{"formula": "the gas-phase dissociative electron attachment e⁻ + GeH(OMe)2 → Ge(OMe)2⁻ + H", "xc": "PBE0-D3(BJ)//ωB97X-D3(BJ)", "remark": "not checked against measurements", "thermochemical threshold at 0 K [eV]": 0.80}
{"formula": "gas-phase dissociative electron attachment e⁻ + Ru(allyl)I(CO) → RuI(CO) + allyl⁻", "xc": "PBE0-D3(BJ)//ωB97X-D3(BJ)", "remark": "not checked against measurements; a ground state's spin is unsure", "thermochemical threshold at 0 K [eV]": 2.81}
{"formula": "the gas-phase ion-pair formation e⁻ + WO(NH2)2 → W(NH2)2⁺ + O⁻ + e⁻", "xc": "PBE0-D3(BJ)//ωB97X-D3(BJ)", "remark": "not checked against measurements", "thermochemical threshold at 0 K [eV]": 12.83}
{"formula": "dissociative electron ionisation of an isolated LaF3 molecule into LaF2⁺, atomic fluorine and 2 outgoing electrons", "xc": "B2GP-PLYP-D3(BJ)//ωB97X-D3(BJ)", "remark": "not checked against measurements", "thermochemical threshold at 0 K [eV]": 12.31}
{"formula": "gas-phase dissociative electron attachment e⁻ + AlH2(NEtMe2) → AlH(NEtMe2) + H⁻", "xc": "B2GP-PLYP-D3(BJ)//ωB97X-D3(BJ)", "remark": "not checked against measurements", "thermochemical threshold at 0 K [eV]": 1.97}
{"formula": "gas-phase ion-pair formation e⁻ + nPr → C2H5⁺ + CH2⁻ + e⁻", "case": "parent molecule: propyl radical", "xc": "B2GP-PLYP-D3(BJ)//ωB97X-D3(BJ)", "remark": "not checked against measurements", "thermochemical threshold at 0 K [eV]": 11.65}
{"formula": "loss of Cl⁻ from SnCl2 on gas-phase electron attachment to leave neutral SnCl", "xc": "PBE0-D3(BJ)//ωB97X-D3(BJ)", "remark": "not checked against measurements", "thermochemical threshold at 0 K [eV]": 0.40}
{"formula": "the gas-phase ion-pair formation e⁻ + Nb(NtBu)(OH) → Nb(NtBu)⁺ + OH⁻ + e⁻", "xc": "r2SCAN-D4//ωB97X-D3(BJ)", "remark": "not checked against measurements; a ground state's spin is unsure", "thermochemical threshold at 0 K [eV]": 9.60}
{"formula": "the gas-phase dissociative electron attachment e⁻ + AlMe2(NEtMe) → AlMe2⁻ + NEtMe", "xc": "B2GP-PLYP-D3(BJ)//ωB97X-D3(BJ)", "remark": "not checked against measurements", "thermochemical threshold at 0 K [eV]": 3.24}
{"formula": "the gas-phase dissociative electron attachment e⁻ + GeMe3(NH2) → GeMe2(NH2)⁻ + CH3", "xc": "CCSD(T)//ωB97X-D3(BJ)", "remark": "not checked against measurements", "thermochemical threshold at 0 K [eV]": 2.10}
{"formula": "gas-phase dissociative ionization e⁻ + benzotriazole → C6H4N3 (SMILES c1ccc2c(c1)[N]N=N2) + H⁺ + 2 e⁻", "xc": "PBE0-D3(BJ)//ωB97X-D3(BJ)", "thermochemical threshold at 0 K [eV]": 18.05}
{"formula": "loss of Cl⁻ from SnClI3 on gas-phase electron attachment to leave neutral SnI3", "xc": "PBE0-D3(BJ)//ωB97X-D3(BJ)", "remark": "not checked against measurements", "thermochemical threshold at 0 K [eV]": -0.20}
{"formula": "gas-phase dissociative electron attachment e⁻ + Ga(NMe2)2 → Ga(NMe2) + NMe2⁻", "xc": "PBE0-D3(BJ)//ωB97X-D3(BJ)", "remark": "not checked against measurements", "thermochemical threshold at 0 K [eV]": 0.60}
{"formula": "gas-phase EI fragmentation MoH2F4 + e⁻ → [MoHF4]⁺ (rearrangement ion) + H + 2e⁻", "xc": "CCSD(T)//ωB97X-D3(BJ)", "remark": "not checked against measurements; lacks the spin-orbit correction", "thermochemical threshold at 0 K [eV]": 10.95}
{"formula": "the gas-phase dissociative ionization e⁻ + GeCl3(OMe) → GeCl3 + OCH3⁺ (rearranged) + 2 e⁻", "xc": "PBE0-D3(BJ)//ωB97X-D3(BJ)", "remark": "not checked against measurements", "thermochemical threshold at 0 K [eV]": 10.76}
{"formula": "gas-phase dissociative ionization e⁻ + ZnCl(OEt) → Zn(OEt) + Cl⁺ + 2 e⁻", "xc": "CCSD(T)//ωB97X-D3(BJ)", "remark": "not checked against measurements", "thermochemical threshold at 0 K [eV]": 17.45}
{"formula": "gas-phase dissociative ionization e⁻ + SiCl3(NEt2) → SiCl3⁺ + NEt2 + 2 e⁻", "xc": "ωB97M-V//ωB97X-D3(BJ)", "remark": "not checked against measurements", "thermochemical threshold at 0 K [eV]": 11.97}
{"formula": "the gas-phase ion-pair formation e⁻ + SOF3 → SF3⁺ + O⁻ + e⁻", "xc": "PBE0-D3(BJ)//ωB97X-D3(BJ)", "remark": "not checked against measurements", "thermochemical threshold at 0 K [eV]": 11.09}
{"formula": "gas-phase dissociative ionization e⁻ + AsH(OMe) → AsH⁺ + OCH3 + 2 e⁻", "xc": "ωB97M-V//ωB97X-D3(BJ)", "remark": "not checked against measurements", "thermochemical threshold at 0 K [eV]": 12.19}
{"formula": "gas-phase dissociative electron attachment e⁻ + Me2S2 → CH3SSCH2 + H⁻", "case": "parent molecule: dimethyl disulfide", "xc": "ωB97M-V//ωB97X-D3(BJ)", "remark": "not checked against measurements", "thermochemical threshold at 0 K [eV]": 3.27}
{"formula": "gas-phase dissociative ionization e⁻ + MoF5(NHMe) → MoF5⁺ + NHMe + 2 e⁻", "xc": "r2SCAN-D4//ωB97X-D3(BJ)", "remark": "not checked against measurements", "thermochemical threshold at 0 K [eV]": 12.07}
{"formula": "gas-phase ion-pair formation e⁻ + CH2C≡CH → CH2C⁺ + CH⁻ + e⁻", "case": "parent molecule: propargyl radical", "xc": "CCSD(T)//ωB97X-D3(BJ)", "remark": "not checked against measurements", "thermochemical threshold at 0 K [eV]": 16.76}
{"formula": "gas-phase dissociative ionization e⁻ + ZrCpH2 → ZrCpH + H⁺ + 2 e⁻", "xc": "B2GP-PLYP-D3(BJ)//ωB97X-D3(BJ)", "remark": "not checked against measurements", "thermochemical threshold at 0 K [eV]": 16.48}
{"formula": "dissociative ionization of gaseous ReCl by electron impact to form Re⁺ + Cl + 2 e⁻", "xc": "ωB97M-V//ωB97X-D3(BJ)", "remark": "not checked against measurements; unsure, as CCSD(T) disagrees; includes a large, rough spin-orbit shift; a ground state's spin is unsure", "thermochemical threshold at 0 K [eV]": 11.34}
{"formula": "the gas-phase dissociative ionization e⁻ + FeCl(CO)2 → Fe(CO)2⁺ + Cl + 2 e⁻", "xc": "ωB97M-V//ωB97X-D3(BJ)", "remark": "not checked against measurements; a ground state's spin is unsure", "thermochemical threshold at 0 K [eV]": 10.56}
{"formula": "gas-phase dissociative electron attachment e⁻ + ZrF2(NMe2)2 → ZrF2(NMe2)⁻ + NMe2", "xc": "r2SCAN-D4//ωB97X-D3(BJ)", "remark": "not checked against measurements", "thermochemical threshold at 0 K [eV]": 3.09}
{"formula": "the gas-phase dissociative ionization e⁻ + AsMe2 → AsMe⁺ + CH3 + 2 e⁻", "xc": "ωB97M-V//ωB97X-D3(BJ)", "remark": "not checked against measurements", "thermochemical threshold at 0 K [eV]": 11.02}
{"formula": "dissociative electron ionisation of an isolated ZrHF molecule into ZrH⁺, atomic fluorine and 2 outgoing electrons", "xc": "B2GP-PLYP-D3(BJ)//ωB97X-D3(BJ)", "remark": "not checked against measurements", "thermochemical threshold at 0 K [eV]": 13.33}
{"formula": "gas-phase dissociative ionization e⁻ + HfF(NMe2) → Hf(NMe2) + F⁺ + 2 e⁻", "xc": "CCSD(T)//ωB97X-D3(BJ)", "remark": "not checked against measurements", "thermochemical threshold at 0 K [eV]": 24.23}
{"formula": "the gas-phase dissociative electron attachment e⁻ + SeH(OiPr) → Se(OiPr)⁻ + H", "xc": "PBE0-D3(BJ)//ωB97X-D3(BJ)", "remark": "not checked against measurements", "thermochemical threshold at 0 K [eV]": 1.10}
{"formula": "dissociative electron ionisation of an isolated PI2 molecule into PI⁺, atomic iodine and 2 outgoing electrons", "xc": "r2SCAN-D4//ωB97X-D3(BJ)", "remark": "not checked against measurements", "thermochemical threshold at 0 K [eV]": 10.80}
{"formula": "dissociative ionization of gaseous RuF2Cl2 into RuF2Cl + Cl⁺ + 2 e⁻ by electron impact", "xc": "PBE0-D3(BJ)//ωB97X-D3(BJ)", "remark": "not checked against measurements; a ground state's spin is unsure", "thermochemical threshold at 0 K [eV]": 15.15}